DFT results

| Compound | Symmetry | System | Functional | Remark | Result |
|---|---|---|---|---|---|
| NH2/NH-terminated amorphous Si3N4 (4.3 NH2/nm², 4.3 NH/nm²) | - | reaction [C2H3O2]* + Mo(cht)(CO)3 → [C2H3O2]Mo(cht)(CO)2* + CO (Mo(cht)(CO)3 = tricarbonyl(cycloheptatriene)molybdenum) at a full inhibitor layer of acetic acid (bound by AcOH + NH2* → C2H3O2* + NH3; 4.3 per nm²), less one molecule per cell,, supercell area 1.16 nm², p_gas = 10 Pa | transition-state theory on HSE06-D3(BJ)//r²SCAN+rVV10 | not checked against measurements; an unconfirmed saddle; its edge-sharing tetrahedra may be unusually reactive; one patch of a glass that a learned potential made; the separated products may be too high; the slab has a lower form; with estimated vibrations | log10 of the net rate per site in s⁻¹, ignoring competing reactions (150 °C) -11.7; log10 of the net rate per site in s⁻¹, ignoring competing reactions (250 °C) -9.7; log10 of the net rate per site in s⁻¹, ignoring competing reactions (350 °C) -8.4 |
| gas-phase reaction [MoCl4]2 → 2 MoCl4 | - | - | a collision-limit estimate on CCSD(T)//PBE0-D3(BJ) | not checked against measurements; a ground state's spin is unsure; at the collision or kT/h limit | log10 of an upper bound on the high-pressure rate constant in s⁻¹ (300 °C) 13.1 |
| amorphous In-Ga-Zn-O (In:Ga:Zn = 1:3:2) | - | O atom (bonded to 3 Zn; to 1 Ga and 2 Zn without the defect; 2.70 Å from the defect) at an O vacancy (charge +2; the missing O was bonded to 1 In, 1 Ga and 1 Zn; nearest metals In at 2.2 Å, Ga at 2.5 Å, Zn at 2.7 Å, Zn at 3.0 Å and Ga at 3.8 Å) | r2SCAN meta-GGA | not checked against measurements; a learned potential made the glass; includes a lasting rearrangement of the glass; without the cell's charged background, about 0.2 eV higher per unit of positive charge; with the core hole its sign may differ | initial-state O 1s binding-energy shift (relative to its element's mean in the defect-free film) -0.67 eV; initial-state O 1s binding-energy shift (relative to the same atom without the defect) -0.47 eV |
| amorphous HfO2 | - | reaction Hf-O + H2 → Hf-H + H-O of one molecule with one Hf-O bond, mean over 3 typical bonds | r²SCAN on r²SCAN+rVV10 geometries | barely checked against measurements; a learned potential made the glass; probably about 0.2 eV too low, to judge by coupled cluster on molecules; the search is unsure in glasses with a metal; at some sites the attacked bond doesn't fully break; at some sites a higher saddle may lie on the way | transition-state energy (relative to the free gas and the empty glass) 2.39 eV |
| gas-phase DI channel e⁻ + SbFBr2 → 2e⁻ + SbFBr⁺ + Br | - | - | PBE0-D3(BJ)//ωB97X-D3(BJ) | not checked against measurements | thermochemical threshold energy at 0 K 11.26 eV |
| amorphous HfO2 on amorphous SiO2 | - | Si atom (bonded to 3 O at 1.58 to 1.62 Å and 1 F at 1.63 Å; bonded to the added F; 1.4 Å into the amorphous SiO2 from the interface) at an O vacancy with added F (charge +1; 0.1 Å into the amorphous HfO2 from the interface) in a stack | HSE06 hybrid DFT | one small model of the interface | intrinsic-atomic-orbital (IAO) charge of Si (ground state) 1.86 e |
| zincite (OZn) | - | zinc-site rhodium | r²SCAN with HSE06 band edges | such peaks were too low in GaN | emission peak if radiative (hole capture at charge 0) 0.73 eV |
| an isolated pair of neutral Zn and Ga atoms | - | lowest electronic state found, relative to the separate atoms | scalar-relativistic PBE0 | not checked against measurements | interaction energy (1.2 Å apart) 39.35 eV; interaction energy (1.3 Å apart) 25.41 eV; interaction energy (1.4 Å apart) 16.72 eV; interaction energy (1.5 Å apart) 11.03 eV; interaction energy (1.6 Å apart) 7.196 eV; interaction energy (1.8 Å apart) 2.913 eV |
| polar orthorhombic (Pca21) HfO2 with Y on 6.25% of the cation sites and Nb on 6.25% of the cation sites | - | stress-free, one quasi-random Hf28Y2Nb2O64 cell, lowest unconstrained path found for polarization reversal in 32 formula units | HSE06 on r²SCAN+rVV10 geometries | not checked against measurements | switching barrier 66.3 meV per formula unit |
| bare TiN(100) | - | O atom (in CHO2; bonded to C, and to Ti of the surface; one of 2 alike) of reacted HCOOH (split into CHO2 (on Ti) and H (on N)), coverage 0.86 per nm² | r²SCAN on r²SCAN+rVV10 geometries | other products may be lower | Bader charge of O (ground state) -1.25 e; Bader charge of O (with the core hole, counting its charge) -0.77 e; adsorbate's gain of Bader electrons with the core hole (which overstates the charge transfer) 0.67 |
| reaction Rh(EtCp)(CO)2* → Rh(cyclo[C(CHCH3)CHCHCHCH])(CO)2* + H* on Rh(111) | - | - | optB88-vdW//rev-vdW-DF2 | the same calculation in rev-vdW-DF2 missed its lab check; it probably has a faster way to split | activation barrier from the adsorbed reactant 0.62 eV; energy of the transition state relative to the gas-phase reactant -2.80 eV |
| InP (F-43m) with O on 1.56% of the P sites (3.1×10²⁰ cm⁻³) | - | periodic array of neutral dopants, at the undoped r2SCAN+rVV10 lattice, no spin-orbit coupling | TASK on r²SCAN geometries | not checked against measurements; its carriers are neither clearly free nor bound | calculated mean energy of the majority-spin impurity band in the gap (above the valence band edge) 1.20 eV; calculated bottom of the majority-spin impurity band in the gap (above the valence band edge) 0.79 eV; calculated top of the majority-spin impurity band in the gap (above the valence band edge) 1.30 eV; filling of the majority-spin impurity band in the gap 96 %; share on O of the majority-spin impurity band in the gap 8 %; share on O's neighbors of the majority-spin impurity band in the gap 36 % |
| gas-phase dissociation AlMe2(NH3)⁺ → AlMe2 + NH3⁺ | - | - | ωB97M-V//ωB97X-D3(BJ) | not checked against measurements | dissociation energy at 0 K 6.18 eV |
| gaseous BeMe | - | name: methylberyllium | CCSD(T)//ωB97X-D3(BJ) | not checked against measurements | vertical ionization energy 7.86 eV; adiabatic ionization energy 7.85 eV; vertical electron affinity 0.63 eV; adiabatic electron affinity 0.67 eV; anion vertical detachment energy 0.66 eV |
| H interstitial at the asymmetric 70° (10 -6 -4 1)/(8 -6 -2 -9) grain boundary in hcp Ru | - | site ranked 80 of 112 by stability with a machine-learned interatomic potential (1 = most stable), 0.99 solute atoms/nm² | RPBE | not checked against measurements | segregation energy from its most stable site in bulk Ru (negative if bound) 0.32 eV |
| solid Zr(C8H8F3)2Cl2 (C8H8F3 has SMILES FC(F)(F)CC[c-]1cccc1) | - | molecular solid, C2/c, 2 f.u. per primitive cell | rev-vdW-DF2 | - | mean Zr-Cl bond length 2.456 Å; mean Zr-C bond length 2.520 Å; shortest intermolecular Cl-H contact 2.59 Å; shortest intermolecular F-H contact 2.48 Å; shortest intermolecular C-H contact 2.92 Å; shortest intermolecular Zr-F contact 4.03 Å |
| gaseous GeCl2(OMe2) | - | name: dichloro(dimethyl ether)germanium | ωB97X-D3(BJ) | - | zero-point energy 2.316 eV |
| Pca2_1 Hf0.5Zr0.5O2 (011) slab in vacuum (8 cation layers) | - | Ps along c, interleaved Hf and Zr atomic layers, double-sided H2O adsorption, 4 per side per 37 Å² cell | r²SCAN+rVV10 | the same calculation in HSE06 missed its lab check; some molecules are loosely bound and turn easily; sensitive to the arrangement of H; the k-mesh can miss a band edge | ionisation energy (from the bulk band edge, polarization's positive face) 4.91 eV; ionisation energy (from the bulk band edge, polarization's negative face) 6.79 eV |
| lone Ta atom on a substrate-free pristine InSe single layer | - | at the energy maximum along the penetration reaction coordinate | r²SCAN+rVV10 | - | deformation energy of the sheet 4.33 eV |
| Si_Al substitutional defect at the coincidence-site interface of RuAl(110) and Ta-terminated WC-structured TaN(0001) | - | A = 1.51 nm² per solute, coincidence lattice of 6:10 surface meshes, azimuthal rotation 24.7°, TaN strained by 1.6% and -0.5% | RPBE | the same calculation in r2SCAN missed its lab check; an idealized interface, with no sites tried inside the TaN; the conductor would break within itself first | Rice-Wang change in the work of separation per solute atom (negative if embrittling) (solute on the TaN fracture surface) 2.95 eV |
| the aqueous half-reaction [Ru(C3H4N2)(H2O)5]³⁺ + e⁻ ⇌ [Ru(C3H4N2)(H2O)5]²⁺ | - | ligand, in any protonation state: imidazole | r²SCAN-D4/SMD//B3LYP-D4 with no outer waters and a literature proton hydration energy | the same calculation in ωB97M-V/SMD missed its lab check; the method's mean absolute error on like measurements is 0.26 V | standard reduction potential vs SHE 0.42 V |
| amorphous In-Ga-Zn-O (In:Ga:Zn = 2:2:1) | - | O atom (bonded to 2 In and 2 Zn; 3.75 Å from the defect) at interstitial H (charge +1; as a hydroxyl; nearest metals Ga at 2.3 Å, Ga at 2.3 Å, Zn at 2.4 Å, Zn at 2.5 Å and In at 2.6 Å) | r2SCAN meta-GGA | not checked against measurements; a learned potential made the glass; includes a lasting rearrangement of the glass; without the cell's charged background, about 0.2 eV higher per unit of positive charge; with the core hole its sign may differ | initial-state O 1s binding-energy shift (relative to its element's mean in the defect-free film) -0.08 eV; initial-state O 1s binding-energy shift (relative to the same atom without the defect) 0.43 eV |
| amorphous Ga-Zn oxide (Ga:Zn = 1:5) | - | Zn atom (with a share of the trapped electrons; neighbours O at 1.92, 2.01 and 2.16 Å; nearest metal Ga at 2.39 Å; 2.51 Å from the defect) at interstitial H (charge -1; as a hydroxyl; nearest metals Ga at 2.4 Å, Zn at 2.5 Å, Zn at 2.5 Å, Zn at 2.6 Å and Zn at 3.0 Å) | r2SCAN meta-GGA | a learned potential made the glass; it may ionize in a larger cell; metals trap two of the electrons, and in HSE06 such forms are almost never as stable as charge +1; includes a lasting rearrangement of the glass | gain of s electrons in the atom's sphere (relative to the same atom without the defect) 0.08 |
| otherwise H-passivated Si(001)-2×1 surface | - | reaction AsH2* + H* → AsH* + H2(g) (elimination from an adsorbed fragment; the group's H leaves with the other site's H) at the two atoms of one dimer (Ge-AsH2 and Ge-H), 2.36 nm² supercell | transition-state theory on r²SCAN+rVV10 | not checked against measurements; a spin crossing wasn't calculated | log10 of the rate constant of crossing the barrier in s⁻¹ (400 °C) 0.8; log10 of the rate constant of crossing the barrier in s⁻¹ (600 °C) 3.9; log10 of the rate constant of crossing the barrier in s⁻¹ (800 °C) 5.8; log10 of the rate constant of crossing the barrier in s⁻¹ (1000 °C) 7.2 |
| P42/nmc-phase ZrO2 with 6.25% Si on the cation sublattice, dopants filling neighbouring cation planes one by one, the planes normal to the c axis of the polar phase | - | relaxed lattice, Zr30Si2O64 simulation cell | DFT-LDA | not checked against measurements | mean optical permittivity 5.48 |
| aluminum- and fluorine-doped tetragonal HfO2 (space group P42/nmc) with Al on 3.12% of the cation sites and F on 1.56% of the anion sites | - | relaxed lattice parameters and positions (zero stress), one Hf31AlO63F SQS, no configurational averaging | DFT-LDA | the same calculation in r2SCAN+rVV10 missed its lab check; functionals disagree widely | mean static permittivity (at fixed strain) 52.6; lowest principal static permittivity (at fixed strain) 18.9; middle principal static permittivity (at fixed strain) 68.8; highest principal static permittivity (at fixed strain) 70.2 |
| sublimation Al2(NEt2)2(tBu)2Cl2(s) → Al2(NEt2)2(tBu)2Cl2(g) | - | hypothetical P-1 molecular crystal with the packing of its Ga counterpart, primitive cell with Z = 1 | r²SCAN+rVV10//rev-vdW-DF2 | the same calculation in rev-vdW-DF2 missed its lab check on differences between like compounds | static sublimation energy (no vibrations) 140.8 kJ/mol; sublimation enthalpy at 298 K 137.9 kJ/mol |
| AlPd | P213, cubic | 0.2 at.% Pd-rich | RPBE + transition-state theory with r²SCAN vibrations | the same calculation in r2SCAN missed its lab check on diffusion in compounds | Arrhenius activation energy at 300 °C of the net-transport (not tracer) diffusivity of Al 1.77 eV; log10 of the net-transport (not tracer) diffusivity of Al in cm²/s at 100 °C -26.6; log10 of the net-transport (not tracer) diffusivity of Al in cm²/s at 300 °C -18.2; log10 of the net-transport (not tracer) diffusivity of Al in cm²/s at 400 °C -15.9 |
| Si-I | - | complex of carbon at a substitutional site and an interstitial hydrogen atom, charge 0, spin 1/2, about C3v symmetry, nucleus: Si with 1 H at 2.14 Å and 3 Si at 2.31 Å, with the most spin | r²SCAN on HSE06 geometries | the isotropic part lacks core polarization | isotropic ²⁹Si hyperfine coupling a -150 MHz; axial ²⁹Si hyperfine coupling b (A∥ = a + 2b) -60.9 MHz |
| InF3 surface with (01-12) orientation | - | reaction In(NMe2)2* + F* + Ga(NMe2)3(g) → In(NMe2)3* + GaF(NMe2)2(g) at a top In atom (originally bonded to 6 F), 1.17 nm² supercell | HSE06-D3(BJ)//r²SCAN+rVV10 | not checked against measurements; a state may be metastable | reaction energy of the ligand's uptake 0.22 eV |
| H atom transfer from adsorbed H2O to the Si-terminated (112) surface of tetragonal MoSi2, leaving OH* | - | - | optB88-vdW//rev-vdW-DF2 | not checked against measurements | reaction energy (each species adsorbed separately) -1.52 eV |
| amorphous organosilicate dielectric (SiCOH) averaging 0.67 methyl groups per silicon atom (simulated as Si27C18O45H54) | - | one NO molecule, at the transition state in the bottleneck of one simulation cell, centered 1.87 Å from the nearest atom of the unperturbed glass, shortest contact O···H 2.32 Å | r²SCAN+rVV10 | the glass is a bond-switching model; the search can miss sites where the gas takes an electron or reacts | harmonic wavenumber of the guest with the glass held still (highest mode) 1970 cm-1; harmonic wavenumber of the guest with the glass held still (2nd highest mode) 190 cm-1; harmonic wavenumber of the guest with the glass held still (3rd highest mode) 180 cm-1; harmonic wavenumber of the guest with the glass held still (4th highest mode) 130 cm-1; harmonic wavenumber of the guest with the glass held still (5th highest mode) 130 cm-1 |